First-principles data

K3VO8 [I-42m]; DD-PBE0; computed gap between filled and empty levels 5.078 eV